Calculated properties

GeBi2Te4, two-dimensional crystal by PBE0@PBE (remark: doubtful) => ionization potential 5.20 eV
FeScO2Cl2, sheet by PBE (remark: not the ground state; doubtful) => ionization potential 6.86 eV